SiCl₄* → SiCl₃* + Cl* over Si-terminated NbSi₂(101̄2) in the presence of 6.5 CH₃ per nm², A = 1.53 nm² | rev-vdW-DF2 (remark: the barrier may be too high, as the path starts above the reactants' lowest state; the surface itself rearranges; may include a further rebuilding of the surface; the barrier may be too low, as DFT didn't follow the whole path) | Si-Cl distance in the transition state (breaking bond): 2.57 Å | magnitude of the transition state's imaginary frequency (rigid slab): 125 cm-1 | net Bader charge on the adsorbate in the transition state: -0.78 e | zero-point correction to the forward barrier: -0.06 eV
elementary reaction cyclo[CH(SiCl₃)CHCHCHCH]_ads → cyclo[CH(SiCl₂)CHCHCHCH]_ads + Cl_ads over Si-terminated ZrSi₂(021) (axis setting c < a < b) | rev-vdW-DF2 (remark: DFT didn't follow the whole path) | Si-Cl distance in the transition state (breaking bond): 2.28 Å | magnitude of the transition state's imaginary frequency (rigid slab): 81 cm-1 | net Bader charge on the adsorbate in the transition state: -1.53 e | zero-point correction to the forward barrier: -0.03 eV
SiH₂Cl₂(ad) → SiH₂Cl(ad) + Cl(ad) on Co/Si-terminated CoSi(100) precovered with CO at 3.4 × 10¹⁴ cm⁻², A = 1.17 nm² | rev-vdW-DF2 (remark: the barrier may be too high, as the path starts above the reactants' lowest state) | Si-Cl distance in the transition state (breaking bond): 2.63 Å | magnitude of the transition state's imaginary frequency (rigid slab): 74 cm-1 | net Bader charge on the adsorbate in the transition state: -0.36 e | zero-point correction to the forward barrier: -0.02 eV
reaction Si2Cl6* → SiCl2SiCl3* + Cl* on Si-terminated PtSi(011) (axes b < a < c) precovered with 3.8 CH3 per nm², A = 1.58 nm² | rev-vdW-DF2 (remark: DFT didn't follow the whole path) | Si-Cl distance in the transition state (breaking bond): 2.10 Å | magnitude of the transition state's imaginary frequency (rigid slab): 61 cm-1 | net Bader charge on the adsorbate in the transition state: -0.31 e | zero-point correction to the forward barrier: -0.02 eV
the reaction SiHCl3* → SiHCl2* + Cl* on Si-terminated tetragonal WSi2(112) precovered with 12.9 O per nm², 1.24 nm² cell | rev-vdW-DF2 (remark: the surface itself rearranges; may include a further rebuilding of the surface; the barrier may be too low, as DFT didn't follow the whole path) | Si-Cl distance in the transition state (breaking bond): 3.07 Å | magnitude of the transition state's imaginary frequency (rigid slab): 23 cm-1 | net Bader charge on the adsorbate in the transition state: -0.59 e | zero-point correction to the forward barrier: -0.06 eV